Simulation summary

Calculations on Al5B2P2N5 (space group R3m, #160) with PBEsol yield a volume of 11 Å³ per atom.